| Crystal | Space group | Case | Method | Lattice thermal conductivity along the a axis [W/m·K] | κL,b [W/m·K] | Lattice thermal conductivity κl in the c direction [W/m·K] |
|---|---|---|---|---|---|---|
| CaLa2Se4 | I-42d, no. 122 | evaluated at temperature T = 600 K | r²SCAN+rVV10 | 0.86 | 0.86 | 0.88 |
| Ca5FeO6 | C2/m, no. 12 | evaluated at temperature T = 600 K | r²SCAN+U | 3.3 | 3.0 | 3.4 |